HSE06 hybrid DFT gives triclinic Hf2Tm2O7 (P1) a ΔHf of -3.70 eV per atom.

r2SCAN meta-GGA gives orthorhombic GaCu6Ge (Pmm2) a G of 54 GPa and a tensile modulus of 145 GPa.

r2SCAN+rVV10 predicts that cubic Al4SiS8 (F-43m) has a theoretical energy band gap of 0.81 eV.

r2SCAN meta-GGA predicts that triclinic Zn15Mg3Ge2F40 (P1) has a bulk modulus K of 95 GPa.

r2SCAN meta-GGA predicts that trigonal Bi2SnIn3Cu3 (P3m1) has a theoretical energy band gap of 0.00 eV.

r2SCAN+rVV10 gives orthorhombic MoTa2Si6 (C222) a total magnetic moment per atom of 0.00 μ_B/atom.

r2SCAN+U, scaled to measurement predicts that tetragonal ordered Mg0.8Zn0.2O (I4/m) has a Mn²⁺ emission energy (r2SCAN+U) of 1.68 eV.

r2SCAN meta-GGA gives Na2LiSi3B3 (P63/mcm) (face: (0 0 1)) an area-weighted mean surface energy from the Wulff construction of 1.05 J/m2, a Wulff area fraction of the main facet family of 40 %, an ECS flatness of 2.1, an elongation of the Wulff shape of 1, an equilibrium morphology sphericity of 0.85 and an E_form (5 nm NP) of 0.085 eV per atom.